Calculated properties

Task: estimate the ωB97M-V/SMD//B3LYP-D4 result for Ge-Ge bond cleavage by F⁻ in the germanium cluster model GeH2(GeH3)-GeH3 in water (direct mechanism with no adduct intermediate, 4 additional explicit waters, etchant concentration 1 mol/L) (remark: this method missed its lab check; ωB97M-V's barriers for Ge and SiGe are far above those from measured etch rates).
Answer: Gibbs energy of activation at 25 °C taken as the largest increase from the reactants or any preceding minimum 153.9 kJ mol⁻¹, log10 of the per-bond transition state theory rate in s⁻¹ at 25 °C in 1 M etchant -14.2 and Eyring log(k_2/M⁻¹ s⁻¹) per bond at 25 °C and infinite dilution -14.2

Q: What does r2SCAN+rVV10 give for tetragonal (P42/nmc) ZrO2 with Al on 3.12% of the cation sites and Cl on 1.56% of the anion sites (stress-free, one quasi-random Zr31AlO63Cl cell)?
A: The cell volume per cation is 33.85 Å³.

Q: What does transition-state theory on HSE06-D3(BJ)//r2SCAN+rVV10 give for the reaction O-H* + TiCl4 → O-TiCl3* + HCl (first ligand exchange) on GaN(0001), with OH on three in four of the top Ga atoms and H2O on the rest (1.05 nm² cell) (remark: r2SCAN+rVV10 missed its lab check on barriers; a higher saddle may lie on the way; other bonds change too; the polar slab has an unscreened field; the saddle may be that of another motion)?
A: The log₁₀ of the rate of crossing the barrier from the gas, per free site, in s⁻¹, at p = 1 Torr and T = 400 °C is 2.5, the log10 of the rate constant in s⁻¹ from the adsorbed state at 100 °C is -6.3, the log10 of the rate constant in s⁻¹ from the adsorbed state at 200 °C is -2.1, the log10 of the rate constant in s⁻¹ from the adsorbed state at 300 °C is 0.7 and the log10 of the rate constant in s⁻¹ from the adsorbed state at 400 °C is 2.7.

Task: estimate the LAK on r2SCAN geometries result for GaP:S (F-43m, N_S = 7.7×10²⁰ cm⁻³, 3.12% of P sites) (neutral dopants arranged periodically, fixed undoped r2SCAN cell, without spin-orbit interaction) (remark: the same calculation in HSE06 missed its lab check).
Answer: calculated energy gap change of the dopant-free host with an equal number of excess electrons in a homogeneous neutralizing background 0.000 eV

Task: estimate the r²SCAN result for N on O's site in amorphous Ga-Zn oxide (Ga:Zn = 1:1) (at an O site originally bonded to Ga at 1.85 Å, Ga at 1.89 Å, Zn at 1.97 Å) (remark: a learned potential made the glass; not checked against measurements, and a related check on crystals missed; a single hole may be bound too weakly; one site in one model; includes a lasting rearrangement of the glass).
Answer: (0/1−) level's depth below the conduction band minimum 1.28 eV and (0/1−) level relative to the valence band maximum 0.33 eV

Task: estimate the r2SCAN+rVV10 result for initially bare rutile SnO2(110), after replacing 4.7 O per nm² by S (lateral cell area of 1.29 nm²) (remark: from a provisional projection; sensitive to the slab's thickness).
Answer: ICOHP_avg,before of retained Sn–O back bonds for surface Sn that ends up bonded to 1 added S -4.31 eV and mean ICOHP of the intact Sn–O back bonds after modification, for surface Sn bonded to 1 added S -4.37 eV

Task: estimate the HISS + transition-state theory with r2SCAN prefactors result for missing oxygen atom in amorphous Ga-Zn oxide with an Ga-to-Zn atomic ratio of 5:1 (simulation cell of 174 atoms, sample ID 5) (remark: a learned potential made the glass; not checked against measurements; corrected for the glass's own relaxation).
Answer: log₁₀(D / cm² s⁻¹) at 100 °C for E_F = E_CBM, including trapping at q = 0 -39.6, log₁₀(D / cm² s⁻¹) at 200 °C for E_F = E_CBM, including trapping at q = 0 -31.3, log₁₀(D / cm² s⁻¹) at 300 °C for E_F = E_CBM, including trapping at q = 0 -25.9 and log₁₀(D / cm² s⁻¹) at 400 °C for E_F = E_CBM, including trapping at q = 0 -22.1

Q: What does PBEsol on HSE06 geometries give for the (Sn_Hf–N_i) defect complex in monoclinic HfO2 (charge 0, spin 1/2, about C1 symmetry, nucleus: Sn with 5 O at 2.02 to 2.14 Å and 1 N at 2.09 Å, part of the defect, 2.09 Å from the atom with the most spin)?
A: The N↑ − N↓ in the atom's Voronoi cell is -0.001 electrons.

Q: What does r²SCAN give for a substitutional fluorine impurity (F_O) in low-density (5.53 g cm⁻³) amorphous InGaZnO4 (O site originally coordinated by Ga (1.91 Å) and three Zn (2.01, 2.03 and 2.19 Å)) (remark: a learned potential made the glass; not checked against measurements; one site in one model)?
A: The Fermi level, counted upwards from the conduction band minimum, at which the ion takes two electrons and parts into a neutral O vacancy and a distant ion (charge +1) is 0.65 eV.

Task: estimate the RPBE + harmonic transition-state theory on rescaled rev-vdW-DF2 geometries and vibrations result for H in-diffusion at Si-terminated TaSi2(10-12) (most weakly bound H of a 9.8 atoms/nm² adlayer (10 per cell), others left on the surface, from its most stable surface site to the most stable site up to 2.15 Å deep, no tunneling) (remark: not checked against measurements; metastable, as a structure with another adatom moved lies lower).
Answer: log10 k (k in s⁻¹) at 200 °C 0.7, log10 k (k in s⁻¹) at 300 °C 2.9 and log10 k (k in s⁻¹) at 400 °C 4.4

Task: estimate the HISS result for an O dangling bond backed by one Hf near the amorphous HfO2/monolayer WS2 interface (1.4 Å into the amorphous HfO2 from interface 1, total charge 0, reaction: O-H → bare O + H on a nearby anion) (remark: one path at one site in one model; not checked against measurements).
Answer: forward reaction barrier 0.84 eV

Q: What does HSE06+D3(BJ) give for an interstitial O atom close to the interface of amorphous SiO2 with single-layer MoS2 (0.1 Å into the monolayer MoS2 from interface 1, bonded to 1 S at charge 0, bonded to 1 S at charge -2) (remark: one site in one model; one charge is only metastable; includes a wider rearrangement of the stack; not converged with the cell's size; a charge may be bound only by the small cell; this method missed its lab check)?
A: The vertical -2 → -1 transition level above the valence band maximum of monolayer MoS2 is 2.16 eV, the Franck-Condon relaxation energy in charge state -1 after the vertical transition from -2 is 0.23 eV and the configuration coordinate displacement ΔQ for the -1/-2 transition is 2.9 amu^½ Å.

Q: What does HSE06-D3(BJ)//r2SCAN+rVV10 give for the reaction O-H* + O-PCl2* → (O)2PCl* + HCl (later ligand exchange; following O-H* + PCl3 → O-PCl2* + HCl; the grafted P is bonded to one O of the surface) on non-crystalline SiO2 with 4.1 surface OH per nm² (1.45 nm² slab cell) (remark: not checked against measurements; one patch of a glass that a learned potential made)?
A: The reaction energy to the separated products is 0.37 eV, the energy of reaction to the separated products, best of the sites examined is 0.36 eV, the energy of reaction to the adsorbed products (desorption not included) is 0.01 eV and the desorption energy of the gas-phase product is 0.36 eV.

Q: What does r²SCAN give for a missing O atom near the interface of noncrystalline Al2O3 with the β-Ga2O3(-201) surface (site 3.3 Å inside β-Ga2O3, measured from interface 1, coordinated by 3 Ga) (remark: one site in one model; the same calculation in HSE06 missed its lab check)?
A: The effective electron correlation energy, U_eff, of the defect in charge state +1 is -0.29 eV.

Q: What does RPBE//rev-vdW-DF2 give for the reaction Al(C2H5)2(Cp)* → Al(C2H5)(Cp)* + C2H5* on Al/Co-terminated CoAl(110) (remark: an adsorbate's ring lies on the surface, and has nearly left its metal; the program warned about an electronic state)?
A: The activation energy (E_a) relative to the adsorbed reactant state is 0.02 eV.

Task: estimate the RPBE//rev-vdW-DF2 result for the splitting of surface-bound Ni(CH2CHCH2)2 into surface-bound Ni(CH2CHCH2)(CH2CHCH) and H on the Al/Ni-terminated (110) face of NiAl already carrying 12.8 adsorbed aluminum atoms per square nanometer (simulation cell of 0.94 nm² in the surface plane) (remark: the surface itself rearranges).
Answer: activation energy (E_a) relative to the adsorbed reactant state 0.99 eV and E_TS relative to the gas-phase reactant 0.15 eV